Computed values

Q: What does r²SCAN+rVV10 give for adsorbed ClF3 on a fluorinated monoclinic HfO2 (-111) surface carrying 18.3 F atoms per nm² (adsorbed as the whole molecule, 0.76 per square nanometre) (remark: partly dissociated, with a bond stretched by over 18%; the surface is metastable, as it has a lower form; a bond of the surface opens)?
A: The shortest bond from adsorbate F to surface Hf is 2.10 Å and the largest change in d(Cl–F) from the free to the adsorbed molecule is 0.334 Å.